DFT results

According to r2SCAN+rVV10, monoclinic EuI2 has an effective electron mass at 20° to the a direction of 0.54 m_0, a me* (20° from c*) of 1.1 m_0 and a conduction-band effective mass along b of 4.9 m_0.

According to r2SCAN, Rb5SbO4F2 (space group Amm2) has a conduction-band effective mass along b of 0.52 m_0, an electron mass parallel to the c-axis of 0.56 m_0 and an effective electron mass in the a direction of 0.59 m_0.

At the r2SCAN level, Cu4TiTe4 (space group I-42m) shows a me* (∥ ab) of 1.1 m_0 and an electron mass parallel to the c-axis of 0.86 m_0.

According to r2SCAN, Na2(HF2)F2 (space group P2/m) has an effective electron mass in the a direction of 2.2 m_0 and a conduction-band effective mass along b of 17 m_0.

At the r2SCAN+rVV10 level, Mg2Al2Se4S (space group P-3m1) shows a me* (∥ ab) of 0.26 m_0 and an electron mass parallel to the c-axis of 0.69 m_0.

According to r2SCAN+rVV10, CuB2C8N8 (space group C2/m) has a conduction-band effective mass along b of 5.8 m_0.

At the r2SCAN+U level, Sr2CoMoO6 (space group C2/m) shows a conduction-band effective mass along b of 1.8 m_0, an electron m* at 10° relative to [10−1] of 2.7 m_0 and an electron m* at 25° relative to [101] of 3.5 m_0.

According to r2SCAN, YSc3(BO3)4 (space group P-1) has an electron m* at 18° relative to [110] of 1.7 m_0, an electron m* at 14° relative to [101] of 2.0 m_0 and an electron m* at 18° relative to [1−1−1] of 2.1 m_0.

According to r2SCAN, Tl3(HSeO4)(SeO4) (space group Cm) has a me* (9° from c*) of 1.1 m_0, a conduction-band effective mass along b of 1.4 m_0 and an effective electron mass at 9° to the a direction of 3.3 m_0.

According to r2SCAN, Na3Ag3CuCl8 (space group C2/m) has an effective mass of electrons at an angle of 18° to the crystallographic c axis of 41 m_0.

At the r2SCAN+rVV10 level, C22H24O16Pr2 (space group P-1) shows an effective electron mass at 2° to the a direction of 4.9 m_0 and a me* (5° from c*) of 34 m_0.

According to r2SCAN+rVV10, Zn2Sn2SbAs3 (space group C2) has an effective electron mass at 21° to the a direction of 0.022 m_0, a conduction-band effective mass along b of 0.029 m_0 and a me* (21° from c*) of 0.035 m_0.